First-principles data

With rev-vdW-DF2//r2SCAN+rVV10, we obtain for the reaction Si2H6(g) + H* → SiH3* + SiH4(g) (exchange with a surface group; the molecule's Si atom bonds to the surface group's H atom, and the rest of the molecule stays on the surface) at a surface P atom on (001)-oriented InP (2×2 surface, H-covered) (one H on each dimer, 1.39 nm² cell) (remark: not checked against measurements) an E(pre-reaction complex) − E(surface) − E(gas-phase reactant) of -0.47 eV, an energy of the separated products relative to the separated reactants of -0.08 eV, a reaction energy from isolated reactants to adsorbed products (before desorption) of -0.17 eV and a desorption energy of the gas-phase product of 0.09 eV.
Calculations on the reaction SiHCl3(g) → SiHCl2* + Cl* (dissociative adsorption) at the two atoms of one dimer (bare Si and bare Si) on H-precovered Si(001)-(2×1), reaction site excepted, with one P atom as the nearest non-bonded top-layer neighbour of like type (P with no H attached, in-plane cell area 2.36 nm2) with HSE06-D3(BJ)//r2SCAN+rVV10 (remark: not checked against measurements) yield an adsorption energy before reaction, E(adsorbed) − E(separated) of -0.54 eV and a reaction energy with the separated reactants as the zero of energy, to the product of -2.63 eV.
With rev-vdW-DF2//r2SCAN+rVV10, we obtain for the ligand transfer F* + Hhfac → hfac* + HF, which hands hfac to a top La atom (originally bonded to 9 F) on (0001)-oriented LaF$_{3}$ surface (1.33 nm² surface cell) (remark: not checked against measurements) an E$_{ads}$ of the reactant prior to reaction (more negative = stronger binding) of -0.89 eV, a net reaction energy including product desorption, relative to the separated reactants of -0.19 eV and a reaction energy from the separated reactants to the adsorbed products, before desorption of -0.13 eV.
Calculations on the reaction PH3(g) → PH2* + H* (dissociative adsorption) at the two atoms of one dimer (bare Si and bare Si) on clean 2×1-reconstructed Si(001) surface with one Sb atom at the nearest like surface site to which the reaction site is not bonded (2.36 nm² surface cell) with RPBE//r2SCAN+rVV10 (remark: not checked against measurements; the adsorbed state is at another site) yield an adsorption energy before reaction, E(adsorbed) − E(separated) of -0.71 eV.
With rev-vdW-DF2//r2SCAN+rVV10, we obtain for the reaction O-H* + SiMe3(NC4H8) → O-SiMe3* + pyrrolidine (first ligand exchange) on hydroxylated monoclinic HfO2(-111), with 2.3 terminal OH and 2.3 bridging OH per nm² (1.31 nm² cell) (remark: not checked against measurements) an adsorption energy before reaction, E(adsorbed) − E(separated) of -1.07 eV, an overall reaction energy, from separated reactants to separated products of -0.85 eV, a reaction energy from separated reactants to adsorbed products, before desorption of -1.29 eV and a desorption energy of the gaseous product of 0.43 eV.
With RPBE//r2SCAN+rVV10, we obtain for the reaction SiH2Cl2(g) → SiHCl2* + H* (dissociative adsorption) at the two atoms of one dimer (bare Ge and bare Ge) on clean strained Ge(001)-(2×1), ε$_{∥}$ = −3.0% (2.41 nm² surface cell) (remark: not checked against measurements) an adsorption energy before reaction, E(adsorbed) − E(separated) of 0.24 eV and a reaction energy with the separated reactants as the zero of energy, to the product of -0.70 eV.
With rev-vdW-DF2//r2SCAN+rVV10, we obtain for the reaction Si-H* + ZrCl4 → Si-Cl* + ZrHCl3 (ligand's swap with surface hydrogen) on Si(100)-(2×1) with a monolayer of hydrogen (one H on every dimerized Si) (1.18 nm² supercell) (remark: not checked against measurements) an E(pre-reaction complex) − E(surface) − E(gas-phase reactant) of -0.47 eV, an energy of the separated products relative to the separated reactants of 1.16 eV, a reaction energy from isolated reactants to adsorbed products (before desorption) of 0.43 eV and a desorption energy of the gas-phase product of 0.73 eV.
Calculations on the etch step (*O)2Si(OH)2 + HF(g) → (*O)SiF(OH)2 + *OH (HF breaking the Si-O back bond) on amorphous SiO$_{2}$ with a surface OH concentration of 4.1 × 10¹⁴ cm⁻² (Si site with initial Si–O bond lengths of 1.60, 1.63, 1.64 and 1.64 Å, cell area 1.45 nm²) with RPBE//r2SCAN+rVV10 (remark: not checked against measurements; one patch of a glass that a learned potential made; one site of one small amorphous model; the surface is metastable, as it has a lower form) yield an E$_{ads}$ of the reactant prior to reaction (more negative = stronger binding) of -0.16 eV.
Calculations on the ligand transfer Cl* + Sn(acac)2 → acac* + SnCl(acac), which hands acac to a top Mg atom (originally bonded to 5 Cl) on MgCl2(10-14) (1.56 nm² cell) with ωB97M-V//r2SCAN+rVV10 (remark: not checked against measurements) yield an E$_{ads}$ of the reactant prior to reaction (more negative = stronger binding) of -1.82 eV, a net reaction energy including product desorption, relative to the separated reactants of -0.64 eV, a reaction energy from the separated reactants to the adsorbed products, before desorption of -1.22 eV and a product desorption energy of 0.58 eV.
Calculations on the reaction O-Ta(NtBu)(NEt2)2* + H2O → O-Ta(NtBu)(NEt2)(OH)* + HNEt2 (co-reactant's ligand exchange; following O-H* + Ta(NtBu)(NEt2)3 → O-Ta(NtBu)(NEt2)2* + HNEt2; the grafted Ta is bonded to two O of the surface) on amorphous InGaZnO$_{4}$ surface bearing 6.9 OH groups per nm² (1.16 nm² surface cell) with ωB97M-V//r2SCAN+rVV10 (remark: not checked against measurements; one patch of a glass that a learned potential made; the reference surface relaxed to a lower form) yield an adsorption energy before reaction, E(adsorbed) − E(separated) of -0.92 eV, an overall reaction energy, from separated reactants to separated products of -0.08 eV, an energy of the separated products relative to the separated reactants, at the best site found of -0.30 eV, a reaction energy from separated reactants to adsorbed products, before desorption of -0.85 eV and a desorption energy of the gaseous product of 0.78 eV.
Calculations on the ligand transfer F* + SiHCl(CH3)2 → Cl* + SiHF(CH3)2, which hands Cl to a top Hf atom (originally bonded to 6 F) on amorphous HfF4 (1.39 nm² cell) with ωB97M-V//r2SCAN+rVV10 (remark: not checked against measurements; one site of one small amorphous model) yield an E$_{ads}$ of the reactant prior to reaction (more negative = stronger binding) of -0.88 eV, a net reaction energy including product desorption, relative to the separated reactants of -0.21 eV, a reaction energy from the separated reactants to the adsorbed products, before desorption of -1.11 eV and a product desorption energy of 0.90 eV.
With ωB97M-V//r2SCAN+rVV10, we obtain for the reaction SiHCl(g) + H* → SiH2Cl* (insertion in a surface bond) at a surface Ge atom next to Si on H/Si(001)-(2×1) (2.36 nm² surface cell) (remark: not checked against measurements) an adsorption energy before reaction, E(adsorbed) − E(separated) of -0.77 eV and a reaction energy with the separated reactants as the zero of energy, to the product of -2.43 eV.
With RPBE//r2SCAN+rVV10, we obtain for the reaction O-H* + SiMe3(NMe2) → O-SiMe3* + HNMe2 (first ligand exchange) on amorphous Al$_{2}$O$_{3}$ surface bearing 7.2 OH groups per nm² (1.11 nm² surface cell) (remark: not checked against measurements; one patch of a glass that a learned potential made) an adsorption energy before reaction, E(adsorbed) − E(separated) of 0.48 eV, an overall reaction energy, from separated reactants to separated products of -0.51 eV, an energy of the separated products relative to the separated reactants, at the best site found of -0.68 eV, a reaction energy from separated reactants to adsorbed products, before desorption of -0.51 eV and a desorption energy of the gaseous product of 0.00 eV.
With HSE06-D3(BJ)//r2SCAN+rVV10, we obtain for the reaction AsH3(g) → AsH2* + H* (dissociative adsorption) at the two atoms of one dimer (bare Si and bare Si) on clean Si$_{0.75}$Ge$_{0.25}$(001)-(2×1) with a$_{in}$-plane = a_Si (ε = −1.0%) (2.36 nm² surface cell) (remark: not checked against measurements; one random arrangement of the alloy) an adsorption energy before reaction, E(adsorbed) − E(separated) of -1.19 eV and a reaction energy with the separated reactants as the zero of energy, to the product of -2.52 eV.
Calculations on the reaction Hf-N-H* + AlCl3 → Hf-N-AlCl2* + HCl (next cycle's ligand exchange; following N-H* + HfCl4 → N-HfCl3* + HCl and then N-HfCl3* + NH3 → N-HfCl2(NH2)* + HCl and then N-HfCl2(NH2)* + NH3 → N-HfCl(NH2)2* + HCl and then N-HfCl(NH2)2* + NH3 → N-Hf(NH2)3* + HCl; the grafted Hf is bonded to one N and two NH2 of the surface) on β-Si3N4(0001) with 6.0 NH2 and 6.0 NH per nm² (1.50 nm² cell) with rev-vdW-DF2//r2SCAN+rVV10 (remark: not checked against measurements) yield an adsorption energy before reaction, E(adsorbed) − E(separated) of -2.90 eV, an overall reaction energy, from separated reactants to separated products of -1.39 eV, a reaction energy from separated reactants to adsorbed products, before desorption of -1.83 eV and a desorption energy of the gaseous product of 0.44 eV.
With rev-vdW-DF2//r2SCAN+rVV10, we obtain for the reaction Al(CH3)3(g) → Al(CH3)2* + CH3* (dissociative adsorption; Al(CH3)2 goes to the N atom and CH3 to the Ga atom) at two bonded surface atoms (bare Ga and bare N) on clean GaN(11-20) (1.14 nm² cell) (remark: not checked against measurements) an adsorption energy before reaction, E(adsorbed) − E(separated) of -2.31 eV and a reaction energy relative to the separated reactants, product at the best site found of -2.13 eV.